PtPd2V3 in P4/mmm, tetragonal, +0.8% uniaxial strain parallel to [110] by DFT (r2SCAN) => a 2.677 Å, cell length c 11.68 Å, density ρ 11.13 g/cm^3, mean NN distance 2.677 Å, minimum distance from V to its nearest neighbors 2.677 Å, first-shell V bond distance (max.) 2.727 Å